[hybrid DFT (HSE06)] CdS (space group R3m), (11-20) surface, 6.2 Å film: computed band gap = 2.8 eV [experiment: bulk CdS (phase not stated): band gap = 2.4 eV (bulk macrocrystals)]
[DFT (r2SCAN)] Cu₂RhMg₃ (space group P3̄m1, #164), (101̄0)-oriented surface, slab thickness = 3.8 Å: work function = 3.5 eV
[DFT (r2SCAN)] CuLuAs₂ (space group P4/nmm, #129), (100)-oriented surface, slab thickness = 7.6 Å: surface energy = 1.2 J/m²
[rVV10] Bi₄ScSbTe₉ (space group Cm, #8): mean electron effective mass = 0.21 electron masses
[DFT (LDA)] Hf4IrPd (space group P4/mcc), Pt substituting for Pd, 1 in 4: density of states within about 0.4 eV of the Fermi level = 1.116 states/eV per atom
[PET-MAD-S 1.6 (machine-learned potential)] TaHfVC₃ (space group I4mm, #107), (100)-oriented surface, slab thickness = 9.4 Å: surface energy = 3.4 J/m²
[hybrid DFT (HSE06)] NiSrSi₂ (space group R3m, #160) (remark: doubtful: it includes the strain energy of another functional's geometry): formation energy = -0.5 eV per atom
[SCAN] Co₂YSi₂ (space group I4/mmm, #139), point defect Ge_Si, dopant: Ge, 25%: density of states within about 0.4 eV of the Fermi level = 0.515 states/eV per atom